According to DFT-r2SCAN, Nb4Al4Si2C9 (P-3m1) has a modulus of rigidity of 162 GPa and a Young's modulus of 395 GPa.
According to DFT-PBEsol, Eu2Ti2O7 (C2/m) has a f-electron excitation energy to the unoccupied bands in the Hubbard-I approximation of 8.2 eV.
At the DFT-r2SCAN level, AlInO$_{3}$ (No. 194) shows an ε$_{elec}$ from r2SCAN of 3.63.
Experiment gives SbPO4 (P21/m) a density of 4.45 g/cm³ (X-ray density). According to DFT-r2SCAN, SbPO4 (Fddd) has a mass per unit volume of 3.04 g cm⁻³, a decomposition energy (negative if stable) of 48 meV per atom and a cohesion energy of 4.86 eV/atom.
Experiment gives PbGeO3 (phase not stated) an optical gap of 3.94 eV (powder, nanostructure, flower-like microstructures of nanorods 100-300 nm wide, optical absorption edge). According to DD-r²SCANH with spin-orbit coupling, PbGeO3 (R-3) has a theoretical band gap of 4.82 eV.
At the DFT-r2SCAN level, Be$_{2}$ScGdSi$_{2}$ (No. 164) shows a bulk modulus K of 99 GPa.
At the r²SCAN+rVV10 level, Zn$_{4}$NaSb$_{3}$ (No. 187) shows a mass per unit volume of 5.48 g cm⁻³, a cohesion energy of 2.18 eV/atom and a D(E$_{F}$) of 0.038 per eV per atom.
At the r²SCAN+rVV10 level, FeBrCl (No. 10) shows a magnetic moment of 0.00 μB per atom.
According to DFT-r2SCAN, MnLa$_{3}$O (No. 221) has an average volume per atom of 26.1 Å³/atom.
According to DFT-r2SCAN, BeLiBO$_{3}$ (No. 188) has a mass per unit volume of 2.44 g cm⁻³, a decomposition energy (negative if stable) of 69 meV per atom and a cohesion energy of 5.98 eV/atom.
At the DFT-r2SCAN level, FeMnB (No. 69) shows an E$_{f}$ of -0.22 eV/atom.
According to DFT-HSE06, Li5AlS4 (P21/m) has a theoretical direct gap E$_{g}$^dir of 4.87 eV.